{"formula": "trigonal BaGeOsO6", "sg": "P312", "case": "neutral copper at an interstitial site, 27-atom cell, from the pure elements", "xc": "PBEsol", "remark": "doubtful", "ΔEf [eV]": 0.87}
{"formula": "Li3YAs2", "sg": "P-3m1", "case": "(11-20) surface, 12.6 Å film", "xc": "HSE06", "mean NN distance [Å]": 2.578, "film thickness t from the outermost nuclear positions [Å]": 11.15, "minimum distance between any two atoms [Å]": 2.490}
{"formula": "monoclinic AgVF6", "sg": "C2/m", "xc": "HSE06", "remark": "doubtful: it includes the strain energy of another functional's geometry", "E_form [eV per atom]": -2.43}
{"formula": "Sc2IrInO8", "sg": "Cmmm", "xc": "HSE06", "electronic density of states near the Fermi level (within about 0.4 eV) [states/eV per atom]": 0.081}
{"formula": "trigonal ScNiAl", "sg": "P31m", "case": "neutral nickel-site vacancy (6-fold site), 27-atom cell", "xc": "MVS", "electronic density of states near the Fermi level (within about 0.4 eV) [states/eV per atom]": 0.597}
{"formula": "ScHf2N3", "sg": "P-3m1", "case": "(10-10) surface, 5.5 Å film", "xc": "HSE06", "electronic density of states near the Fermi level (within about 0.2 eV) [states/eV per atom]": 0.237}
{"formula": "Ir4Al", "case": "(100)-oriented film, about 9 Å thick ({310} on the underlying cubic axes), with Cu for the outermost Ir", "xc": "HSE06", "work function [eV]": 4.76}
{"formula": "ThNpO2Se2", "sg": "Imma", "xc": "PBEsol", "ρ [g/cc]": 10.25, "mean NN distance [Å]": 2.556, "lattice parameter a [Å]": 5.535, "b-axis lattice constant [Å]": 5.552, "c lattice constant [Å]": 13.90, "mean nearest-neighbour (NN) distance of neptunium for a coordination number of 4 [Å]": 2.299}
{"formula": "tetragonal Au4Al3", "sg": "I4/mmm", "case": "neutral hydrogen at an interstitial site, 35-atom cell, from the pure elements", "xc": "GAM", "remark": "doubtful: it includes the strain energy of another functional's geometry", "ΔEf [eV]": 1.99}
{"formula": "tetragonal ordered In0.75Ga0.25P", "sg": "I-42m", "case": "neutral indium self-interstitial, 32-atom cell, from the pure elements", "xc": "SevenNet-0 (machine-learned potential)", "ΔEf [eV]": 2.52}
{"formula": "orthorhombic Zr3AlO", "sg": "Cmcm", "xc": "PBEsol", "volume [Å3/atom]": 16.8}
{"formula": "orthorhombic LaSc2BiO6", "sg": "Pmm2", "case": "neutral oxygen-site vacancy (next to 2 Bi and 2 Sc), 30-atom cell", "xc": "HSE06", "calculated largest spacing between adjacent energy levels near the Fermi level [eV]": 3.026, "calculated energy gap between occupied and unoccupied states [eV]": 3.026}
{"formula": "orthorhombic cesium tetrabromogallate (CsGaBr4)", "sg": "Pnma", "case": "(001) surface, 10.0 Å film", "xc": "AM05", "valence band maximum below the vacuum level [eV]": 6.84}
{"formula": "tetragonal Hf4VC5", "sg": "I4/mmm", "xc": "PET-MAD-S 1.6 (machine-learned potential)", "bulk modulus B [GPa]": 231}
{"formula": "SrLa5In4", "sg": "P4/mmm", "xc": "AM05", "electronic density of states near the Fermi level (within about 0.4 eV) [states/eV per atom]": 1.046}
{"formula": "211 MAX phase Hf2AlC(11-20) slab", "case": "4.9 Å film", "xc": "HSE06", "remark": "doubtful: it includes the strain energy of another functional's geometry", "specific surface energy [J/m^2]": 2.53}